{"compound": "an O vacancy near the interface of amorphous Al2O3 on monolayer MoS2", "system": "2.6 Å into the amorphous Al2O3 from interface 2, at a site bonded to 3 Al", "method": "TASK", "remark": "one site in one model; a nearby site is lower; a lower state of another sort isn't counted; not converged with the cell's size; a lower structure may be missing; the same calculation in HSE06 missed its lab check", "E(+2/+1) − Ev, 1L-MoS₂ [eV]": 1.71}
{"compound": "molybdenum on the silicon site near the a-SiO₂/1L-MoS₂ interface", "system": "5.3 Å deep in the a-SiO₂ layer measured from interface 2, bonded to 4 O", "method": "TASK", "remark": "one site in one model; the same calculation in HSE06 missed its lab check", "E(+1/0) − Ev, 1L-MoS₂ [eV]": 0.59}
{"compound": "near-interfacial H_i defect in the a-HfO₂/single-layer MoS₂ heterostructure", "system": "0.4 Å into monolayer MoS₂ from interface 2, bonded to 1 O in charge state +1 and to 1 S in charge state -1", "method": "r²SCAN+rVV10", "remark": "one site in one model; a metastable level in HSE06; the same calculation in HSE06 missed its lab check", "E(0/-1) − Ev, 1L-MoS₂ [eV]": 1.45}